DFT results

Q: What does r2SCAN give for Si at the Σ5 symmetric tilt grain boundary on the (310) plane with [001] tilt axis in fcc Cu (Cu-site substitution at the site of greatest compression, GB area per solute 0.81 nm²) (remark: this method missed its lab check)?
A: The segregation energy relative to a substitutional site in bulk Cu (negative = favorable segregation) is -0.35 eV.

Q: What does PBEsol give for interfacial Mg in the Cu(111)/N-TaN(0001) coincidence interface (N-terminated TaN, WC structure type) (0.66 nm² of interface per solute atom, surface cell ratio 4:3, relative rotation 30°, residual TaN strain -0.6% / -0.6%) (remark: not checked against measurements; an idealized interface, with no sites tried inside the TaN)?
A: The energy change on moving the solute from a substitutional site in bulk Cu to the most stable segregation site is -1.09 eV.

Task: estimate the r2SCAN result for Pt at the coincidence interface of Cu(111) with β-Si3N4(0001) (substituting on the most open Cu site, one solute atom per 0.50 nm², matched at 9:1 surface cells, rotated by 0°, Si3N4 strained by -0.3% and -0.3%) (remark: not checked against measurements; an idealized interface, with no sites tried inside the Si3N4).
Answer: segregation energy relative to a substitutional site in bulk Cu (negative = favorable segregation) 0.07 eV

Q: What does PBEsol give for Ag at the Cu(001)/TiN(001) coincidence interface (0.83 nm² of interface per solute atom, surface cell ratio 13:9, relative rotation 33.7°, residual TiN strain 1.5% / 1.5%) (remark: not checked against measurements; an idealized interface, with no sites tried inside the TiN)?
A: The energy change on moving the solute from a substitutional site in bulk Cu to the most stable segregation site is -0.59 eV.

Q: What does PBEsol give for interfacial Co at coincident Cu(111)/w-AlN(000-1) (N-terminated) (0.72 nm² of interface per solute atom, surface cell ratio 13:9, relative rotation 13.9°, residual AlN strain -2.2% / -2.2%) (remark: not checked against measurements; an idealized interface, with no sites tried inside the AlN)?
A: The energy change on moving the solute from a substitutional site in bulk Cu to the most stable segregation site is 0.08 eV.

Q: What does r2SCAN give for Cl at the coincidence interface of Cu(111) with bcc Ta(110) (substituting on the most open Cu site, one solute atom per 0.78 nm², matched at 14:10 surface cells, rotated by 10.2°, Ta strained by 3.1% and -2.7%) (remark: not checked against measurements; an idealized interface, with no sites tried inside the Ta)?
A: The segregation energy relative to a substitutional site in bulk Cu (negative = favorable segregation) is -1.01 eV.

Task: estimate the RPBE+D4 result for Sn at the Cu(111)/h-BN interface (coherent, 2 BN layers) (0.66 nm² of interface per solute atom, surface cell ratio 1:1, relative rotation 0°, residual BN strain 0.7% / 0.7%) (remark: not checked against measurements; an idealized interface, with no sites tried inside the BN).
Answer: energy change on moving the solute from a substitutional site in bulk Cu to the most stable segregation site -1.10 eV

Task: estimate the r2SCAN result for Zn segregant at the O-terminated Cu(111)/SiO₂(0001) coincidence interface (SiO₂ as α-quartz) (substitution at the most open Cu site, coverage one solute per 0.66 nm², 4 and 1 surface cells matched, relative rotation 0°, SiO₂ strained 2.8% and 2.8%) (remark: not checked against measurements; an idealized interface, with no sites tried inside the SiO2).
Answer: segregation energy relative to a substitutional site in bulk Cu (negative = favorable segregation) -0.16 eV